Formula  Space group  Case  Functional  DOS near E_F (about ±0.2 eV) [states/eV per atom]
SrPdAuAs2  P4/nmm  (100) surface, 6.7 Å film  r²SCAN  0.639